DFT results

Zn5MgTe6 [Pmm2, #25] by DFT (PBE) (remark: doubtful: the cell isn't fully relaxed) → volume 30.6 Å³ per atom
cesium silver antimony iodide [P4/mmm, #123], +2.4% isotropic strain within the (100) plane by DFT (PBEsol) → volume 43.5 Å³ per atom